RbSrBi (No. 129)
functional: DFT (r2SCAN)
energy above the lowest-energy combination of other phases: 18 meV/atom